harmonic transition-state theory on rev-vdW-DF2 run on splitting of Ir(PF₃)₂* into Ir(PF₃)* + PF₃* on the mixed aluminum/iridium-terminated IrAl(110) surface (remark: this method missed its lab check on barriers; an earlier saddle may be higher) finished: 200 °C forward rate constant, log10(k/s⁻¹) = -0.8, 300 °C forward rate constant, log10(k/s⁻¹) = 1.5, 400 °C forward rate constant, log10(k/s⁻¹) = 3.1, log10 of the reverse rate constant in s⁻¹ at 300 °C, per site at unit coverages = 2.2
r2SCAN on r2SCAN+rVV10 geometries run on α-cristobalite SiO2(101) with 4.9 single silanols per nm², surface O atom (bonded to H and Si, and to Al of the adsorbate; donating an H bond to O; level with the adsorbate-free surface's top heavy atom) beside the adsorbed product of the step O-AlMe(OiPr)* + O3 → O-Al(OiPr)(OOOMe)* (earlier: AlMe2(OiPr) monomer binds at O-H and loses Me as CH4), coverage 0.61 per nm² (remark: the product may have lower forms) finished: ground-state Bader charge of O = -1.56 e, final-state partial charge on O from Bader analysis, including the charge of the core hole = -0.91 e
r2SCAN on HSE06 geometries run on 4H-carborundum (space group P6₃mc), (Oᵢ–V_Si) defect complex, 4H polytype, charge -1, spin 1/2, on the hexagonal site of Si, about Cs symmetry, nucleus: C with 4 Si at 1.88 to 1.90 Å, 2.87 Å from the atom with the most spin finished: Voronoi spin population of the atom = 0.026 electrons
r2SCAN ΔSCF on r2SCAN+rVV10 geometries run on pristine p(2×2)-reconstructed Si(100) with buckled dimers, Si atom (in H2ISi; bonded to 2 H and I, and to Si of the surface) of reacted SiH2I2 (split into H2ISi (on Si) and I (on Si)), adsorbate coverage of 0.85 per nm² (remark: its lab check passed, but had no case like this; other products may be lower) finished: initial-state term of ΔE_B(Si 2p3/2) relative to the substrate line = 1.20 eV
LDA on r2SCAN geometries run on indium monoarsenide (space group P6₃mc), deformation-type intrinsic stacking fault (I2) on (0001) finished: electron potential-energy step across the fault, towards the cation face = -0.011 eV
DD-PBE0 run on N on O's site in amorphous In-Zn oxide (In:Zn = 5:1), at an O site originally bonded to In at 2.04 Å, In at 2.11 Å, In at 2.15 Å (remark: a learned potential made the glass; not checked against measurements, and a related check on crystals missed; a single hole may be bound too weakly; one site in one model) finished: effective electron–electron correlation energy U = 0.70 eV
transition-state theory on r2SCAN+rVV10 run on AlN(0001) with three NH₂ and one NH₃ per four surface Al atoms, reaction N-H* + MoCl5 → N-MoCl4* + HCl, at a gas pressure of 10 Pa, in a 1.00 nm² simulation cell (remark: not checked against measurements; other bonds change too; the polar slab has an unscreened field) finished: Arrhenius desorption energy E_des of the gaseous product, T = 250 °C = 0.36 eV, log10 of the product desorption prefactor in s⁻¹ (250 °C) = 14.5, log10[k_des(product) (s⁻¹)] at 250 °C = 11.1
HSE06 ΔSCF on HSE06+D3(BJ) geometries run on amorphous HfO₂ film on a monolayer of MoS₂, O atom (bonded to 1 H at 0.97 Å and 2 Hf at 2.10 to 2.17 Å; bonded to the added H; 1.1 Å into the amorphous HfO2 from the interface) at interstitial H (charge +1; 0.2 Å into the amorphous HfO2 from the interface) in a stack (remark: atoms' shifts narrowly missed their lab check; one small model of the interface) finished: O 1s CLS vs. mean BE inside defect-free a-HfO₂ = 1.63 eV
harmonic transition-state theory on RPBE//rev-vdW-DF2 run on reaction Rh(acac)(cod)* → Rh(cyclo[CH2CH2CHCHCH2CHCHCH])(acac)* + H* on Rh(111) precovered with 3.8 NH per nm², 1.57 nm² cell, acac: acetylacetonate, cod: 1,5-cyclooctadiene (remark: may be too fast, as any rise to the separated fragments isn't counted; the reactant is unbound in this method, so this means little) finished: 200 °C forward rate constant, log10(k/s⁻¹) = 0.4, 300 °C forward rate constant, log10(k/s⁻¹) = 2.6, 400 °C forward rate constant, log10(k/s⁻¹) = 4.1
LAK on r2SCAN geometries run on amorphous In-Ga oxide (In:Ga = 3:1), In atom (bonded to 6 O at 2.14 to 2.40 Å), defect-free, quenched sample 4 (remark: such values missed their lab check, which had only other elements; a learned potential made the glass) finished: quadrupole coupling constant C_Q of ¹¹⁵In = 119 MHz
LAK on r2SCAN geometries run on amorphous multicomponent oxide with In, Ga and Zn cations in a mole ratio of 1:2:1, O atom (neighbours Ga at 1.88 Å (which has 4 O), Zn at 2.03 Å (4 O), Zn at 2.05 Å (4 O); 3.58 Å from the defect) at an O vacancy (charge +2; the missing O was bonded to 1 In and 2 Ga; nearest metals In at 1.8 Å, Ga at 2.1 Å, Ga at 2.9 Å, Zn at 3.2 Å and Ga at 3.3 Å) (remark: such values missed their lab check; a learned potential made the glass) finished: C_Q(¹⁷O) = -2.40 MHz, quadrupole asymmetry parameter η = 0.73
PBEsol run on wurtzite-structure GaN alloyed with Sc at 50% cation-site occupancy, Sc atoms filling entire columns along c, unstrained Ga₂₄Sc₂₄N₄₈ supercell (remark: not checked against measurements) finished: piezoelectric coupling coefficient k_t^2 = 19.6 %